DFT results

With r2SCAN, we obtain for tetragonal Sc4AuAl3 (space group P4/mmm, tetragonal) a ρ_calc of 4.92 g/cc, an E_hull (compound itself excluded from the hull) of 30 meV per atom, an E_coh of 4.35 eV atom⁻¹ and a DOS at EF of 0.56 per eV per atom.
Calculations on tetragonal MgFePt6 (space group P4/mmm, tetragonal) with r2SCAN yield a net magnetic moment μ of 0.59 μB per atom.
With HSE06, we obtain for orthorhombic Mg(OH)F (space group Pnma, orthorhombic) a calculated smallest direct gap of 6.89 eV.
Calculations on cubic FeIr7 (space group Fm-3m, cubic) with r2SCAN yield an E_form of -0.07 eV atom⁻¹.